First-principles data

## tetragonal BaMgCu [P4/nmm]
DFT-r2SCAN results
lattice constant a: 4.399 Å
lattice constant c: 9.407 Å
density: 4.108 g/cm³
mean distance to the nearest neighbour: 2.959 Å
mean distance from Cu to its 4 nearest neighbours: 2.736 Å

## trigonal ordered Ba0.5Sr0.5AlGaO4 [P-3], biaxially strained by +0.5% in the (0001) plane
DFT-HSE06 results
calculated band gap: 5.35 eV

## triclinic NaVOBr3Cl [P1]
rVV10 results
bulk modulus: 16 GPa

## tetragonal SrRh2GeP [I4mm]
DFT-PBEsol results
density of states within about 0.2 eV of the Fermi level: 0.491 states/eV per atom
shear modulus (Hill average): 57.30 GPa
Young's modulus (Hill average): 141.7 GPa
elastic constant C11: 203.9 GPa
elastic constant C12: 78.64 GPa
elastic constant C13: 67.94 GPa

## tetragonal BaMgW2O8 [I-4m2]
DFT-HSE06 results
calculated smallest direct gap: 5.641 eV

## hexagonal LiSrP [P6_3/mmc]
TPSS results
energy of formation: -1.09 eV per atom

## rhombohedral KYTe2 [R-3m]
DFT-PBEsol results
bulk modulus: 30 GPa

## monoclinic WSeTe [C2/m], biaxially strained by -3% in the (100) plane
rVV10 results
lowest optical phonon at the zone centre (negative if imaginary): 93.06 cm⁻¹

## MoGeSi [Fdd2]
DFT-r2SCAN results
density of states within about 0.2 eV of the Fermi level: 0.232 states/eV per atom
Drude plasma energy (mean over directions): 1.887 eV
resistivity times mean free path, ρλ (mean over directions): 51.15 10⁻¹⁶ Ω m²

## tetragonal K2TlTaSe4 [I-42m], biaxially strained by -1.2% in the (001) plane
DFT-PBEsol results
remark: without LO-TO splitting
top optical phonon: 270 cm⁻¹

## Ba4ZnCd3Sn4 [Imm2]
DFT-PBEsol results
energy of formation: -0.57 eV per atom

## ZrPtS3Te [P3m1], +1% biaxial strain in the (0001) plane, other dimensions held
r2SCAN+rVV10+SOC results
energy relative to the unstrained cell: 2.353 meV/atom
mean in-plane stress, positive in tension: 1.672 GPa

## rhombohedral ordered HgS0.2Se0.2Te0.6 [R3m], -1% [0001] uniaxial strain
DFT (LDA) results
volume: 30.7 Å³ per atom

## orthorhombic ordered Rb0.5K0.5Sr0.75Ca0.25Sb [Fmm2]
r2SCAN+D3(BJ) results
remark: doubtful: it includes the strain energy of another functional's geometry
energy of mixing from RbKCa2Sb2 and RbKSr2Sb2 in the P4mm structure: 3.651 meV/atom

## tetragonal Au3GeBi2 [I4/mmm]
optB88-vdW results
density of states within about 0.2 eV of the Fermi level: 0.476 states/eV per atom

## rhombohedral Y2PtTe [R-3m]
SevenNet-0 (machine-learned potential) results
shear modulus (Hill average): 24.52 GPa
Young's modulus (Hill average): 65.67 GPa
elastic constant C11: 93.24 GPa
elastic constant C12: 46.83 GPa
elastic constant C13: 57.59 GPa
elastic constant C33: 107.6 GPa

## monoclinic SrMgAg2Al2 [C2/m]
DFT-PBEsol results
volume: 21.9 Å³ per atom

## monoclinic Ba2Y2O5 [C2/m]
DFT-PBEsol results
static permittivity: 17.4

## orthorhombic TiSn3O8 [C222]
DFT-PBEsol results
transverse speed of sound in a polycrystal: 2.974 km/s
elastic Debye temperature: 421.5 K

## rhombohedral ordered AlSb0.625As0.375 [R3]
DFT-PBEsol results
transverse speed of sound in a polycrystal: 2.716 km/s
elastic Debye temperature: 310.6 K

## Mn2CoIn [P4mm]
AM05 results
calculated band gap: 0.00 eV

## wurtzite BeSe, biaxially strained by +1.5% in the (11-20) plane
DFT-HSE06 results
calculated band gap: 4.08 eV
experiment: unstrained BeSe (adamantine, F-43m): band gap = 4.3 eV (300 K)

## InGaY4Sb6 [Cm]
r2SCAN+SOC results
density of states within about 0.4 eV of the Fermi level: 0.180 states/eV per atom

## ZrCuAl5 [P4/mmm]
DFT-HSE06 results
calculated band gap: 0.00 eV